First-principles data

Task: estimate the RPBE at r2SCAN's lattice result for the complex formed by a Hf-on-Al substitution and a Si-on-Al substitution in θ-aluminum(III) oxide (defect charge 0, Cs point symmetry).
Answer: average distance between the defect Si atom and 3 neighboring O atoms 1.729 Å

Q: What does a collision-limit estimate on r2SCAN-D4//PBE0-D3(BJ) give for the gas-phase reaction SiCl3(NHtBu) → SiCl3 + NHtBu (remark: not checked against measurements)?
A: The log10(k∞,max/s⁻¹) at 200 °C is -24.2, the log10(k∞,max/s⁻¹) at 300 °C is -16.5 and the log10(k∞,max/s⁻¹) at 400 °C is -11.0.

Q: What does transition-state theory on r2SCAN+rVV10 give for the reaction O-[C6H15Si]* + Ru(EtCp)2 → O-Ru(EtCp)* + [C6H15Si]EtCp (Ru(EtCp)2 = bis(ethylcyclopentadienyl)ruthenium) at a full inhibitor layer of butyl(dimethylamino)dimethylsilane (bound by SiMe2(nBu)(NMe2) + H* → SiC6H15* + C2H7N; 2.1 per nm²) on amorphous SiO2 film surface with an areal OH density of 4.1/nm² (lateral cell area 1.45 nm², under 10 Pa of gas) (remark: not checked against measurements; from a constrained structure, not a true saddle; one patch of a glass that a learned potential made; the slab has a lower form; with estimated vibrations)?
A: The log10 of the first-order pre-exponential factor for reaction of the adsorbed species in s⁻¹ at 250 °C is 11.1 and the log10 of the forward rate constant from the adsorbed state (s⁻¹) at 250 °C is -30.9.

Task: estimate the DFT-HSE06 result for a C-on-O substitution in cuprite (red copper oxide) (μ_i = μ_i(pure element) for every species) (remark: not checked against measurements).
Answer: ΔH_f (E_F = E_VBM + E_g/2) 5.34 eV, stable charge state q at midgap E_F -1 e, defect formation energy at the valence band maximum (q = +1) 5.46 eV, defect formation energy at the valence band maximum (q = 0) 5.49 eV, defect formation energy at the valence band maximum (q = -1) 6.36 eV and defect formation energy at the valence band maximum (q = -2) 8.07 eV

Q: What does DFT-PBEsol give for Pca2₁ ZrO2 with 6.25% Ce on the cation sites (one Zr30Ce2O64 quasi-random supercell as a single-domain (111) film, equibiaxial strain of -1%, Voigt axes set with 1 on the long axis and 3 on the polarization vector counted from the fluorite structure) (remark: not checked against measurements)?
A: The elastic constant C11 is 375 GPa, the elastic constant C22 is 377 GPa, the elastic constant C33 is 363 GPa, the elastic constant C23 is 133 GPa, the elastic constant C13 is 125 GPa and the elastic constant C12 is 158 GPa.

Task: estimate the r2SCAN+rVV10 result for rutile-type TiO2 with 1 substitutional N on the O sublattice and 1 interstitial H per 8-formula-unit cell (lowest in energy of the arrangements tried, relaxed to σ_ij = 0, Cm space group) (remark: not checked against measurements).
Answer: average H bond length 1.029 Å, smallest nearest-neighbor distance around H 1.029 Å and ECoN(H) 1

Q: What does DFT-HSE06 give for V_O defect in amorphous InGaZnO4 (sample #2, 168 atoms) (remark: a learned potential made the glass; not checked against measurements)?
A: The activation energy for long-range migration out of the deepest trap site, charge +2 is 1.19 eV.

Q: What does PBEsol ΔSCF on r2SCAN+rVV10 geometries give for an N atom (in C12H33HfN4; bonded to 2 C and Hf; accepting an H bond from O; one of 3 alike) of reacted Hf(NEtMe)4 (turned into C12H33HfN4 (with H from the slab, on O)) on Si(100)-(2×1) with every dimer capped by one OH and one H, the OH groups aligned on one side of the row (0.42 nm⁻² coverage) (remark: not checked against measurements; other products may be lower)?
A: The change in N 1s binding energy from its value for N bonded to 2 C and one Hf in tetrakis(ethylmethylamido)hafnium(IV) vapour is -0.68 eV.

Q: What does scalar-relativistic r2SCAN give for the palladium–mercury neutral-atom pair in isolation (μ < 0 if Hg is δ−, lowest-energy electronic solution found)?
A: The μ at 0.4 Å separation is 0.41 D, the μ at 0.45 Å separation is -2.07 D, the μ at 0.5 Å separation is -5.56 D, the μ at 0.6 Å separation is 1.96 D, the μ at 0.7 Å separation is 1.26 D and the μ at 0.8 Å separation is 1.27 D.

Q: What does RPBE at r2SCAN's lattice give for the complex formed by a Hf vacancy and a H interstitial in monoclinic hafnium(IV) oxide (P21/c) (charge -1, at a 3-fold site of O, C1 symmetry, local vibrational mode: the 2nd highest of 3, shared by the defect's O and H) (remark: its lab check passed, but had no case like this; the structure may be metastable in r2SCAN; the structure changed as it relaxed)?
A: The harmonic wavenumber ν̃ is 883 cm-1.

Q: What does r2SCAN on r2SCAN+rVV10 geometries give for a C atom (in C2F3O2; bonded to 2 O and C) of reacted CF3COOH (split into C2F3O2 (on Zr) and H (on O)) on hydroxylated m-ZrO2(-111) at a bridging OH coverage of 4.5 nm⁻² (0.75 nm⁻² coverage) (remark: other products may be lower)?
A: The ground-state Bader charge of C is 1.81 e.

Q: What does detailed balance with unit sticking on optB88-vdW//rev-vdW-DF2 give for the Ir(CH2CHCH2)3/Ir(211) adsorption system (remark: the same calculation in rev-vdW-DF2 missed its lab check on binding energies)?
A: The log₁₀ of the desorption rate coefficient in s⁻¹ at 200 °C is -37.8, the log₁₀ of the desorption rate coefficient in s⁻¹ at 300 °C is -27.9 and the log₁₀ of the desorption rate coefficient in s⁻¹ at 400 °C is -20.9.